Calculations on Co(tmeda)Cl2 adsorbed on Al/Co-terminated CoAl(110) (tmeda: tetramethylethylenediamine) with RPBE//rev-vdW-DF2 (remark: the same calculation in rev-vdW-DF2 missed its lab check; may include the slab's own magnetism; some starts fell apart, so it may be short-lived) yield an energy of adsorption (negative = exothermic) of -0.16 eV and a formation energy referenced to solid Co and gas-phase CH$_{4}$, NH$_{3}$, HCl and H$_{2}$ of 6.50 eV.
With ωB97M-V//r2SCAN+rVV10, we obtain for SiH$_{3}$ adsorbate on a hydroxylated monoclinic HfO$_{2}$(-111) surface with terminal and bridging OH coverages of 2.3 and 2.3 per nm², respectively (non-dissociative adsorption, θ = 0.76 nm⁻²) (remark: not checked against measurements) an adsorption energy, defined as E(adsorbate/surface) − E(surface) − E(free adsorbate) of -0.97 eV.
Calculations on CH$_{2}$NH(ads) on β-Mo$_{2}$N(001) (Mo/N-term.) with optB88-vdW//rev-vdW-DF2 (remark: the same calculation in rev-vdW-DF2 missed its lab check) yield an energy of adsorption (negative = exothermic) of -2.45 eV and a formation energy relative to CH$_{4}$(g), NH$_{3}$(g) and H$_{2}$(g) of -0.10 eV.
Calculations on CH$_{2}$CCH$_{2}$ adsorbed on the Ru(0001) surface with rev-vdW-DF2 (remark: this method missed its lab check) yield an energy of adsorption (negative = exothermic) of -2.58 eV and a formation energy relative to CH$_{4}$(g) and H$_{2}$(g) of 2.12 eV.
With RPA+rSE@PBEsol//r2SCAN+rVV10, we obtain for HCl adsorbed on the clean InP(110) surface (non-dissociative adsorption, θ = 0.68 nm⁻²) (remark: not checked against measurements; at best metastable, as a reacted form is lower in r2SCAN+rVV10) an adsorption energy, defined as E(adsorbate/surface) − E(surface) − E(free adsorbate) of -0.31 eV.
Calculations on SF6 adsorbed on dried amorphous SiO2, with strained, exposed Si and 1.4 free OH per nm² (coverage 0.69 per nm², intact) with r2SCAN+rVV10 (remark: this method missed its lab check; one small patch, and a learned potential made the glass; the surface is metastable, as it has a lower form) yield an adsorption energy, defined as E(adsorbate/surface) − E(surface) − E(free adsorbate) of -0.37 eV.
With RPBE//rev-vdW-DF2, we obtain for Hacac on Rh(111) (Hacac: acetylacetone (enol)) (remark: the same calculation in rev-vdW-DF2 missed its lab check) an energy of adsorption (negative = exothermic) of 0.33 eV and a formation energy relative to CH$_{4}$(g), H$_{2}$O(g) and H$_{2}$(g) of 6.45 eV.
With ωB97M-V//r2SCAN+rVV10, we obtain for SiPh(OMe)3 adsorbed on amorphous Si3N4 with 4.3 NH2 and 4.3 NH per nm² (non-dissociative adsorption, θ = 0.43 nm⁻²) (remark: not checked against measurements; one small patch, and a learned potential made the glass; the surface is metastable, as it has a lower form) an adsorption energy, defined as E(adsorbate/surface) − E(surface) − E(free adsorbate) of -1.16 eV.
With r2SCAN+rVV10//rev-vdW-DF2, we obtain for SiH$_{2}$F$_{2}$ adsorption on Ru/Si-terminated CsCl-type RuSi(110) (remark: the same calculation in rev-vdW-DF2 missed its lab check; some starts fell apart, so it may be short-lived) an energy of adsorption (negative = exothermic) of -1.88 eV and a formation energy relative to HF(g), SiH$_{4}$(g) and H$_{2}$(g) of -4.49 eV.
With rev-vdW-DF2, we obtain for cyclo[C(CHCH2)CHCHCHCHCH] adsorbed on Mo(111) (remark: this method missed its lab check) an energy of adsorption (negative = exothermic) of -3.16 eV and a formation energy relative to CH$_{4}$(g) and H$_{2}$(g) of 5.74 eV.
With r2SCAN+rVV10, we obtain for CF3 adsorbed on bare RuAl(110) (coverage 1.00 per nm², intact) (remark: this method missed its lab check; at best metastable, as a reacted form is lower in r2SCAN+rVV10) an adsorption energy, defined as E(adsorbate/surface) − E(surface) − E(free adsorbate) of -2.33 eV.
With RPBE//rev-vdW-DF2, we obtain for MoOBr$_{4}$/MoSi$_{2}$(110) (tetragonal phase, Mo/Si-terminated) (remark: the same calculation in rev-vdW-DF2 missed its lab check) an energy of adsorption (negative = exothermic) of -3.54 eV and a formation energy referenced to solid Mo and gas-phase HBr, H$_{2}$O and H$_{2}$ of -4.49 eV.